Computed values

tetragonal TiWO4 (I-4m2), +2% biaxial strain in the (001) plane
functional: PBEsol+U
calculated band gap: 0.0 eV

LaYO3 (P3m1)
functional: HSEsol
calculated band gap: 5.5 eV

tetragonal TiSi5N8 (I-4), at 9 GPa
functional: HSE06
calculated band gap: 4.4 eV

rhombohedral Al3In2P2As3 (R3m), at 2 GPa
functional: LDA
calculated band gap: 0.8 eV